Formula  System  Theory  Remark  Result
OH-terminated α-cristobalite SiO2(101) with 4.9 single Si-OH groups per nm²  band of the torsion of OH bonded to Si (one mode per cell) at the reacting site after the step O-H* + HfCp2Cl2 → O-Hf(C5H5)2Cl* + HCl, 1.6 nm² supercell  GGA-PBEsol  such values missed their lab check in r2SCAN+rVV10; the product may have lower forms; less sure, as it couples to atoms that were held  harmonic wavenumber 526 cm-1
Si  substitutional Pt impurity adjacent to a substitutional S impurity, charge -2, C1 symmetry, local vibrational mode: the highest of 2, an asymmetric Si-S-Si stretch  HSE06 at r2SCAN's lattice  -  harmonic wavenumber (64-site cell, one k-point) 596 cm-1